[r2SCAN with HSE06 band edges + a hydrogenic model with r2SCAN's band mass] IGZO (ZnInGaO₄) in #160, point defect P_In (remark: the host's gap may be too narrow): transition level above valence band (+2/+1) = 2.92 eV, transition level below conduction band (+2/+1) = 0.11 eV, transition level above valence band (+1/0) = 3.00 eV, transition level below conduction band (+1/0) = 0.03 eV
[DFT-PBEsol] titanium(IV) carbide (TiC) in #225, randomly distributed substitutional Si on Ti sites, c = 12.0/100 per lattice site, or 24% relative to Ti sites only: typical distance from Si to the nearest Si = 2.99 Å, typical distance from Si to the nearest Ti = 2.97 Å, typical distance from Si to the nearest C = 2.04 Å, typical distance from Ti to the nearest Ti = 2.97 Å, typical distance from Ti to the nearest C = 2.12 Å, typical distance from C to the nearest C = 2.91 Å